With HSE06+D3, we obtain for a freestanding sheet of GaInSSe (P3m1) (thickness 1 layer) (remark: doubtful) an E_vac − E_VBM of 6.47 eV.

With SCAN+rVV10, we obtain for the (11-20) surface of Y2LuScO6 (P-6m2) (7.2 Å film) an E_vac − E_VBM of 4.90 eV.

With r²SCAN+D3(BJ), we obtain for a freestanding sheet of MoReSe6Ta (Cm) (thickness 1 layer) an E_vac − E_VBM of 5.30 eV.

With rSCAN, we obtain for the (001) surface plane of Ag2BaGeS4 (I222) (slab thickness = 11.9 Å) an E_vac − E_VBM of 5.34 eV.

With DFT-PBEsol, we obtain for the (100) surface plane of AgNbRb2S4 (Fddd) (slab thickness = 5.8 Å) an E_vac − E_VBM of 4.03 eV.

Calculations on the (110) surface plane of AuBiSe3Sr (P2_1/m) (slab thickness = 10.8 Å) with hybrid DFT (HSE06) yield an E_vac − E_VBM of 5.01 eV.

Calculations on a freestanding sheet of Pt4S3Se3Te2 (Cm) (2-layer slab) with r²SCAN+D3(BJ) (remark: doubtful) yield an E_vac − E_VBM of 5.45 eV.

Calculations on the (001) surface of Tl2WCl4Br2 (C2/m) (11.4 Å film) with hybrid DFT (HSE06) yield an E_vac − E_VBM of 4.90 eV.

With DFT-PBEsol, we obtain for a freestanding sheet of AcFI2 an E_vac − E_VBM of 6.61 eV.

With r²SCAN+D3(BJ)-ATM, we obtain for a sheet of USbAsO6 (Cm) (2 layers) (remark: doubtful) an E_vac − E_VBM of 5.72 eV.

Calculations on a freestanding sheet of ordered In0.5Ga0.5Se (Pmma) (thickness 1 layer) with r²SCAN+D3(BJ) yield an E_vac − E_VBM of 6.04 eV.

Calculations on the (001) surface plane of perovskite GeO3Zn (Pnma) (slab thickness = 10.0 Å) with r²SCAN+rVV10 yield an E_vac − E_VBM of 7.33 eV.

Calculations on the (110) surface plane of KNaPdSe2 (Cmc2_1) (slab thickness = 3.6 Å) with DFT (r2SCAN) yield an E_vac − E_VBM of 3.53 eV.

Calculations on the (001) surface plane of orthorhombic CsIO4 (slab thickness = 7.2 Å) with hybrid DFT (HSE06) yield an E_vac − E_VBM of 8.62 eV.

With TASK, we obtain for a sheet of UO2Br (Cmcm) (1 layer) an E_vac − E_VBM of 6.18 eV.

Calculations on the (010) surface plane of ordered Sc0.2In0.8N (Cm) (slab thickness = 5.3 Å) with optB88-vdW yield an E_vac − E_VBM of 4.67 eV.

Calculations on the (100) surface of Cd2SeTe (Pmn21) (8.9 Å film) with DFT-PBEsol yield an E_vac − E_VBM of 5.48 eV.

With optB88-vdW, we obtain for the (11-20) surface plane of C4MoSi2W (P3m1) (slab thickness = 7.7 Å) an E_vac − E_VBM of 4.84 eV.

With r²SCAN+rVV10, we obtain for the (100) surface plane of AlI4Na (I-4) (slab thickness = 10.7 Å) an E_vac − E_VBM of 6.79 eV.

Calculations on the (001) surface plane of pyrite-type RuSe2 (slab thickness = 12.0 Å) with DFT-PBEsol yield an E_vac − E_VBM of 5.02 eV.

Calculations on the (010) surface plane of CuGeO3 (P2_1/c) (slab thickness = 6.8 Å) with DFT (r2SCAN) yield an E_vac − E_VBM of 7.03 eV.

Calculations on a sheet of V2MnBr6 (C2/m) (1 layer) with rVV10 (remark: not the ground state) yield an E_vac − E_VBM of 4.81 eV.

Calculations on the (110) surface plane of C2CuNa (P4/mmm) (slab thickness = 10.5 Å) with DFT-PBEsol yield an E_vac − E_VBM of 5.19 eV.

Calculations on the (110) surface plane of BaN3W (C2/m) (slab thickness = 14.9 Å) with optB88-vdW yield an E_vac − E_VBM of 2.80 eV.

With DFT (r2SCAN), we obtain for the (10-10) surface plane of CaPb2Te3 (P-3m1) (slab thickness = 11.8 Å) an E_vac − E_VBM of 5.07 eV.

Calculations on the (010) surface of InGaAlP3 (Cc) (5.9 Å film) with r²SCAN+D3(BJ) yield an E_vac − E_VBM of 5.49 eV.

With DFT (r2SCAN), we obtain for the (010) surface plane of ordered SnS0.5Te0.5 (Pmc2_1) (slab thickness = 9.2 Å) an E_vac − E_VBM of 5.09 eV.

Calculations on the (10-10) surface plane of F6Tl2Zr (P-3m1) (slab thickness = 15.8 Å) with DFT (r2SCAN) yield an E_vac − E_VBM of 7.40 eV.

With MS0, we obtain for the (110) surface plane of NTa (I4_1md) (slab thickness = 5.1 Å) an E_vac − E_VBM of 3.22 eV.

With HISS+SOC, we obtain for the (100) surface plane of AlN2Y (Pna2_1) (slab thickness = 11.9 Å) an E_vac − E_VBM of 3.98 eV.

With DFT (r2SCAN), we obtain for the (110) surface plane of BNbO4 (F-43m) (slab thickness = 5.4 Å) an E_vac − E_VBM of 5.35 eV.

With DFT (r2SCAN), we obtain for the (11-20) surface plane of ordered Mg0.5Hg0.5S (R-3m) (slab thickness = 5.9 Å) an E_vac − E_VBM of 5.74 eV.